LiTlCl2 (Cmcm), +3% biaxial strain in the (010) plane | WC | calculated bandgap energy: 3.39 eV
La₄N₂S₃ (No. 15), +1.5% uniaxial strain parallel to [010] | GGA-PBEsol | calculated bandgap energy: 1.64 eV
SrMg2P2 (P-3m1) | LDA | calculated bandgap energy: 1.33 eV
MoAu2 (Fd-3m) | r²SCAN | calculated bandgap energy: 0.00 eV
MgSc₂Pt₂ (No. 71) | WC | calculated bandgap energy: 0.00 eV
Mo₃Se₄Te₂ (No. 164) | PBEsol+SOC | calculated bandgap energy: 0.00 eV
cadmium diarsenide (No. 98), +0.8% uniaxial strain parallel to [001] | HSE | calculated bandgap energy: 0.83 eV [observed: unstrained CdAs2 (tetragonal, I4122): band gap = 1.0 eV]
La2Y2O4TeSe (Amm2), +2% biaxial strain in the (001) plane | HSE | calculated bandgap energy: 2.75 eV
Ta2O5 (Cmmm), +5.4% shear strain between [100] and [010] | GGA-PBEsol | calculated bandgap energy: 2.30 eV [observed: unstrained Ta2O5 (phase not stated): band gap = 4.0 eV (approximate)]
Ir₂RhPt (No. 119) | GGA-PBEsol | calculated bandgap energy: 0.00 eV
Nb₂Co₂GaBi (No. 122) | HSE | calculated bandgap energy: 1.33 eV
MoPt2-type VPt₂, (010) plane strained biaxially by -2.25% | GGA-PBEsol | calculated bandgap energy: 0.00 eV